corundum (Al$_2$O$_3$), Y-Zr pair (YAl–ZrAl), charge 0, spin 1/2, about C3 symmetry, nucleus: O with 4 Al at 1.86 to 1.99 Å, 3.39 Å from the atom with the most spin, mean of 3 alike; r2SCAN on HSE06 geometries; nuclear quadrupole coupling constant of ¹⁷O 2.11 MHz; spin density integrated over the atom's Voronoi cell 0.008 electrons
monoclinic ZrO2 [P21/c], Al on Zr's site next to Si on Zr's site, charge 0, spin 1/2, about C1 symmetry, nucleus: O with 1 Si at 1.66 Å and 2 Zr at 2.21 to 2.78 Å, 2.12 Å from the atom with the most spin; r2SCAN on HSE06 geometries (remark: a lower, rearranged state exists); nuclear quadrupole coupling constant of ¹⁷O 5.54 MHz; spin density integrated over the atom's Voronoi cell 0.374 electrons
monoclinic HfO2 [P21/c], Nb on Hf's site next to interstitial H, charge +1, spin 1/2, about C1 symmetry, nucleus: O with 1 Nb at 2.09 Å and 3 Hf at 2.15 to 2.25 Å, 2.09 Å from the atom with the most spin; r2SCAN on HSE06 geometries; nuclear quadrupole coupling constant of ¹⁷O -1.36 MHz; spin density integrated over the atom's Voronoi cell 0.050 electrons
α-quartz GeO$_2$, Y-vacancy pair (YGe–VO), charge 0, spin 1/2, about C1 symmetry, nucleus: O with 2 Ge at 1.77 to 1.78 Å and 1 Y at 2.90 Å, 1.78 Å from the atom with the most spin; r2SCAN on HSE06 geometries (remark: this charge is never the stable one); nuclear quadrupole coupling constant of ¹⁷O -6.07 MHz; spin density integrated over the atom's Voronoi cell 0.099 electrons
tetragonal SrTiO$_3$, Re substituting for Ti (ReTi), charge +2, spin 1/2, about C1 symmetry, nucleus: O with 1 Re at 1.91 Å, 1 Ti at 2.09 Å and 2 Sr at 2.73 Å, 1.91 Å from the atom with the most spin, mean of 2 alike; r2SCAN on HSE06 geometries (remark: some of the distortion may be the host's own); nuclear quadrupole coupling constant of ¹⁷O -2.60 MHz; spin density integrated over the atom's Voronoi cell 0.080 electrons
cubic Y2O3 [Ia-3], F on O's site next to Zr on Y's site, charge -1, spin 1/2, on the Y site with 6 O at a mean 2.28 Å, about C1 symmetry, nucleus: O with 4 Y at 2.23 to 2.28 Å, 4.06 Å from the atom with the most spin; r2SCAN on HSE06 geometries; nuclear quadrupole coupling constant of ¹⁷O -0.88 MHz; spin density integrated over the atom's Voronoi cell 0.060 electrons